Calculated properties

crystal; symmetry; case; functional; remark; result
Ag2ScAl; Fm-3m; -; RPBE + Boltzmann transport; the same calculation in r2SCAN missed its lab check; "electron mean free path at 295 K, ρλ/ρph 7.29 nm; λe (current-weighted, T = 295 K) 7.85 nm"
t-ZrO2; -; point defect Pd_{i}; DD-RSH-CAM; -; "r_min(Pd–O), charge state q = +4 1.95 angstrom; r_min(Pd–O), charge state q = +2 1.96 angstrom; r_min(Pd–O), charge state q = +1 2.14 angstrom; r_min(Pd–O), charge state q = 0 2.25 angstrom"
interstitial Zn atom in a-SiC:H with 42% H; -; total cell charge +2, mean over cells of the lowest-energy site; r²SCAN; "this method missed its lab check; the glass is a bond-switching model; charge or spin leaves the guest in some cells"; shortest interatomic distance from Zn 1.66 angstrom
α-Ga2O3; -; point defect W_{i}; HSE06; "a lower state may be missing; spin-orbit coupling matters here, and is left out; less sure for a partly filled d or f shell; a charge may not be stable; the host's gap may be too narrow; this method missed its lab check"; "E(4+/3+) - E_VBM 2.98 eV; E_CBM - E(4+/3+) 1.66 eV; E(3+/2+) - E_VBM 3.20 eV; E_CBM - E(3+/2+) 1.44 eV"
isolated CO molecule on unsupported graphene with a V6 pore (one hexagon removed) lined by 6 O atoms in place of C; -; translocation transition state; r2SCAN+rVV10; -; "maximum guest harmonic frequency in the rigid-sheet approximation 2207 cm^-1; ω_harm of the guest (2nd highest mode, fixed sheet) 171 cm^-1; harmonic wavenumber ν̃ of the 3rd highest guest mode (rigid sheet) 165 cm^-1; harmonic wavenumber of guest mode 4 in descending order of frequency (sheet held fixed) 138 cm^-1; harmonic wavenumber of guest mode 5 in descending order of frequency (sheet held fixed) 133 cm^-1"
previously bare (111) facet of bixbyite-phase In2O3 on which O atoms at an areal density of 3.4 nm⁻² have each been replaced with 2 F; -; removal of one surface atom as InF3(g), simulation cell with a 1.78 nm² cross-section parallel to the surface; rev-vdW-DF2//r2SCAN+rVV10; "not checked against measurements; a rebuilt layer, which a real surface needn't reach; an upper bound"; energy required for removal at the least strongly held site found, any ligands being taken from the surface 5.33 eV
cubic Cu; Fm-3m; W_Cu at the unstable stacking fault along the 1/2[1-10] slip path on (110); RPBE on r2SCAN geometries; not checked against measurements; "ΔE_seg (site adjacent to the fault plane, nearest position, negative = segregation favored) 0.201 eV; ΔE_seg (most favorable site near the fault, negative = segregation favored) -0.053 eV"
Ru(0001) with 8.9 F per nm² on its terrace; -; etch step *RuO + *F → RuOF(g) (the Ru is an adatom, and takes F from the terrace), 1.01 nm² cell; rev-vdW-DF2//r2SCAN+rVV10; "not checked against measurements; a structure isn't fully relaxed; its electronic state is in doubt; the open-shell product is less sure"; desorption energy of the product molecule 4.52 eV